DFT results

According to r²SCAN, ZrMo₃Fe₃Si₆ (zirconium molybdenum iron silicide) [Cmm2] (P = 20 GPa) (remark: not the ground state) has an electronic DOS in a window of about ±0.4 eV centered on the Fermi energy of 0.447 states/eV per atom, a spin polarisation near the Fermi level of -15.02 % and a largest on-site spin moment of 2.285 μ_B.